Task: estimate the DFT-HSE06 result for a neutral Zn vacancy in La2MnZnN [P4/mmm] (30-atom cell, from the pure elements) (remark: doubtful: it includes the strain energy of another functional's geometry).
Answer: energy of formation 1.2 eV

Task: estimate the vdW-DF2 result for the (10-11) face of V<sub>7</sub>Co<sub>6</sub> [R-3m, no. 166] (11.9 Å film).
Answer: density of states N(E) averaged over approximately E<sub>F</sub> ± 0.2 eV 1.451 states/eV per atom

Q: What does DFT (LDA) give for a (0001)-oriented film of Ni<sub>2</sub>Sn<sub>3</sub> (about 11 Å thick)?
A: The density of states N(E) averaged over approximately E<sub>F</sub> ± 0.2 eV is 0.629 states/eV per atom.

Task: estimate the DFT-PBEsol result for TiP<sub>4</sub> [C2/c, no. 15].
Answer: V/N 17 Å³/atom

Task: estimate the SevenNet-0 (machine-learned potential) result for the (100) face of barium copper sulfur fluoride [P4/nmm, no. 129] (4.0 Å film).
Answer: surface formation energy 0.4 J/m^2

Task: estimate the revTPSS result for neutral antisite Mg on the Ag sublattice (Mg<sub>Ag</sub>) in Mg<sub>4</sub>RhPd<sub>2</sub>Ag [R-3m, no. 166] (32-atom cell).
Answer: density of states N(E) averaged over approximately E<sub>F</sub> ± 0.4 eV 0.406 states/eV per atom

Task: estimate the DFT (LDA) result for V<sub>3</sub>Zn<sub>2</sub>N [P4<sub>1</sub>32, no. 213].
Answer: calculated E<sub>gap</sub> (HOMO-LUMO) 0.000 eV

Q: What does DFT (LDA) give for Mg<sub>2</sub>Rh<sub>2</sub>Al [P4/mbm, no. 127]?
A: The density of states N(E) averaged over approximately E<sub>F</sub> ± 0.2 eV is 0.268 states/eV per atom.

Task: estimate the HSE06+D3 result for a nanosheet of ZrSnS<sub>2</sub>Se<sub>2</sub> [C2/m, no. 12] (1 layer).
Answer: IP 6.7 eV

Q: What does DFT (LDA) give for Ti<sub>3</sub>Cu<sub>2</sub>Al<sub>4</sub> [C2/m, no. 12]?
A: The density of states N(E) averaged over approximately E<sub>F</sub> ± 0.2 eV is 0.638 states/eV per atom.

Q: What does B1WC give for a neutral Mg monovacancy (V<sub>Mg</sub>) in MgAl<sub>2</sub>Se<sub>4</sub> [P-42m, no. 111] (28-atom cell) (remark: doubtful)?
A: The calculated largest eigenvalue gap in the neighborhood of the Fermi level is 1.410 eV.

Q: What does DFT-PBEsol give for a (10-10)-oriented film of Mg<sub>6</sub>MnGa<sub>2</sub> (about 14 Å thick (on the ordered crystal's own axes), with Al for the outermost Ga)?
A: The density of states N(E) averaged over approximately E<sub>F</sub> ± 0.2 eV is 0.651 states/eV per atom, the spin polarization near E<sub>F</sub> is -38.58 % and the maximum local spin moment is 3.422 μB.